Computed values

ScHf2ZrC2N2 in R-3m | r2SCAN | E_form -1.61 eV/atom
TlGeCl3 in R3m | r²SCAN+rVV10 | E_form -1.05 eV/atom
Mg8MoCd8Sn15As32 in P-4 | r²SCAN+rVV10 | E_form -0.27 eV/atom
HfTe3 in P2_1/m | optB86b-vdW | E_form -0.63 eV/atom
SrNi2In3 in P6/mmm | r2SCAN | E_form -0.29 eV/atom
Cs2Be17FeHf18Te18 in C2 | r²SCAN+rVV10 | E_form -0.65 eV/atom
Y2BiSb in R-3m | r2SCAN | E_form -1.26 eV/atom
Hg2Ta2O7 in Imma | r2SCAN | E_form -2.12 eV/atom
Y2Ir in Pnnm | r2SCAN | E_form -0.72 eV/atom
Mg2ZrV2O6 in Pnma | r²SCAN+U | E_form -2.85 eV/atom
Hf9C4N6 in P-1 | r2SCAN | E_form -1.58 eV/atom
ErPt2Al3 in P6/mmm | r2SCAN | E_form -1.16 eV/atom
Co2NiPt3 in C2/m | r2SCAN | E_form -0.09 eV/atom
TlErZnS3 in Cmcm | r²SCAN+rVV10 | E_form -1.44 eV/atom
Ni9O14 in C2 | r²SCAN+U | E_form -0.89 eV/atom
W25CuSi49 in I4mm | r2SCAN | E_form -0.29 eV/atom
La2OS in R-3m | r2SCAN | E_form -2.69 eV/atom
Ba23HgSb8(BO3)8 in P3m1 | HSEsol | E_form -2.40 eV/atom
GdMgAlO4 in P2_1/c | r2SCAN | E_form -3.27 eV/atom
Na3VO4 in I-42m | r²SCAN+U | E_form -2.27 eV/atom; vs experimental value: Na3VO4 (phase not stated): formation enthalpy -1757.9 kJ/mol (298 K)
perovskite ScVO3 | r2SCAN | E_form -3.23 eV/atom
SrAl2Te4 in P4/nbm | r²SCAN+rVV10 | E_form -1.00 eV/atom
Re2BC in P-6m2 | r2SCAN | E_form -0.18 eV/atom
AsSeCl in P2_1/c | r²SCAN+rVV10 | E_form -0.45 eV/atom